First-principles data

Task: estimate the rev-vdW-DF2 result for cyclo[C(C(CH2)2)CCHC(CH3)CHCH] adsorbed on Ru(10-15).
Answer: d(C_ads–Ru_surf), shortest 2.04 Å, d(H_ads–Ru_surf), shortest 1.96 Å, r(C–H) within the adsorbate 1.15 Å and d_max(C-C) within the adsorbate 1.51 Å